{"compound": "BaCo2F6", "space_group": "P-31m", "method": "PBEsol+DMFT", "largest long-lived d-shell local moment in the paramagnetic state [μ_B]": 2.931, "largest instantaneous d-electron local moment [μ_B]": 2.942}
{"compound": "NaFeH3", "space_group": "P63/mmc", "method": "PBEsol+DMFT", "largest long-lived d-shell local moment in the paramagnetic state [μ_B]": 1.405, "largest instantaneous d-electron local moment [μ_B]": 1.980}
{"compound": "CV2", "space_group": "P-3m1", "method": "PBEsol+DMFT", "largest long-lived d-shell local moment in the paramagnetic state [μ_B]": 0.092, "largest instantaneous d-electron local moment [μ_B]": 1.771}
{"compound": "La2Pd2PAsO2", "space_group": "P4mm", "method": "PBEsol+DMFT", "largest long-lived d-shell local moment in the paramagnetic state [μ_B]": 0.016, "largest instantaneous d-electron local moment [μ_B]": 0.805}
{"compound": "WFe2Al", "space_group": "P4/mmm", "system": "(110) surface plane, 4.0 Å film", "method": "PBEsol+DMFT", "largest long-lived d-shell local moment in the paramagnetic state [μ_B]": 1.010, "largest instantaneous d-electron local moment [μ_B]": 2.029, "mass enhancement m*/m": 2.328}
{"compound": "Mo2PtAl9", "space_group": "R3", "system": "Zn_Al center (site 3 of 5), 1 in 36", "method": "PBEsol+DMFT", "largest long-lived d-shell local moment in the paramagnetic state [μ_B]": 0.220, "largest instantaneous d-electron local moment [μ_B]": 1.773}
{"compound": "Hf2ZrFe6Al3", "space_group": "Immm", "method": "PBEsol+DMFT", "largest long-lived d-shell local moment in the paramagnetic state [μ_B]": 0.480, "largest instantaneous d-electron local moment [μ_B]": 1.732, "mass enhancement m*/m": 1.554}
{"compound": "MnFe2Si", "space_group": "Fm-3m", "system": "In_Fe center, 25% In", "method": "PBEsol+DMFT", "largest long-lived d-shell local moment in the paramagnetic state [μ_B]": 2.685, "largest instantaneous d-electron local moment [μ_B]": 3.069}
{"compound": "Ti6Bi2N", "system": "thin film exposing the (0001) face, about 14 Å thick (on the ordered crystal's own axes), with As for the outermost Bi", "method": "PBEsol+DMFT", "largest long-lived d-shell local moment in the paramagnetic state [μ_B]": 0.551, "largest instantaneous d-electron local moment [μ_B]": 1.721, "mass enhancement m*/m": 1.440}
{"compound": "FeAl", "space_group": "Imma", "system": "(110) surface, 9.6 Å film", "method": "PBEsol+DMFT", "largest long-lived d-shell local moment in the paramagnetic state [μ_B]": 2.242, "largest instantaneous d-electron local moment [μ_B]": 2.536}
{"compound": "MnSn4", "space_group": "Fmmm", "system": "neutral O interstitial, 30-atom cell", "method": "PBEsol+DMFT", "largest long-lived d-shell local moment in the paramagnetic state [μ_B]": 3.309, "largest instantaneous d-electron local moment [μ_B]": 3.506}
{"compound": "CoNi2Cu2", "space_group": "C2", "method": "PBEsol+DMFT", "largest long-lived d-shell local moment in the paramagnetic state [μ_B]": 1.239, "largest instantaneous d-electron local moment [μ_B]": 1.712, "mass enhancement m*/m": 2.984}
{"compound": "KCuFCl2", "space_group": "I4/mcm", "method": "PBEsol+DMFT", "largest long-lived d-shell local moment in the paramagnetic state [μ_B]": 0.893, "largest instantaneous d-electron local moment [μ_B]": 0.952}
{"compound": "AlB2-type manganese diboride", "space_group": "P6/mmm", "system": "Sn_Mn center, 1 in 8", "method": "PBEsol+DMFT", "largest long-lived d-shell local moment in the paramagnetic state [μ_B]": 2.842, "largest instantaneous d-electron local moment [μ_B]": 3.206}
{"compound": "FePdNi", "space_group": "I4mm", "method": "PBEsol+DMFT", "largest long-lived d-shell local moment in the paramagnetic state [μ_B]": 2.575, "largest instantaneous d-electron local moment [μ_B]": 2.792}
{"compound": "SrMnF6", "space_group": "R-3m", "system": "(11-20) surface plane, 3.6 Å film", "method": "PBEsol+DMFT", "largest long-lived d-shell local moment in the paramagnetic state [μ_B]": 2.955, "largest instantaneous d-electron local moment [μ_B]": 3.106}